{"formula": "Si on an Al site at the Σ3 (112)[1-10] symmetric tilt grain boundary of L1_2-ordered Al3Sc", "case": "most stable site, solute coverage of 1 atom per 1.64 nm²", "xc": "DFT (r2SCAN)", "shortest Si–Sc interatomic distance involving the solute [Å]": 2.69, "shortest Si–Al interatomic distance involving the solute [Å]": 2.70, "net atomic charge of the Si solute (Bader) [e]": -2.03, "V_Vor(Si solute) [Å³]": 16.8}